Ga3GeSr2 (space group Pmm2) by HSE06 => average DOS within approximately ±0.2 eV of the Fermi level 0.233 states/eV per atom
ScAg2Zn3 (space group P6/mmm) by PBEsol => average DOS within approximately ±0.2 eV of the Fermi level 0.464 states/eV per atom, Hill-averaged shear modulus GH 47.73 GPa, E_VRH 124.2 GPa, C11 166.4 GPa, C12 73.48 GPa, C13 62.03 GPa
AlBaInPd (space group R3m) by HSE06 => average DOS within approximately ±0.2 eV of the Fermi level 0.651 states/eV per atom, ⟨vF⟩ 4.565 10⁵ m/s
Mg2Ni3Sc (space group P4/mmm) by SG4 => average DOS within approximately ±0.2 eV of the Fermi level 0.606 states/eV per atom